Fe4Al3, thin (001)-oriented layer, thickness ≈ 10 Å, indexed as {100} in the underlying cubic cell | HSE06 | N(E) within ~0.2 eV of E_F 0.282 states/eV per atom | spin polarization near E_F -12.39 % | largest local magnetic moment (spin contribution) 2.837 Bohr magnetons
Au2SnSb (R3m) | vdW-DF-cx | N(E) within ~0.2 eV of E_F 0.435 states/eV per atom | average v_F 9.670 10⁵ m/s
BaCo2Ge2 (I4/mmm) | HSE06 | N(E) within ~0.2 eV of E_F 0.207 states/eV per atom
Zr2IrP (P21/m), (0 0 1) slab, 7.1 Å slab | LDA | N(E) within ~0.2 eV of E_F 0.475 states/eV per atom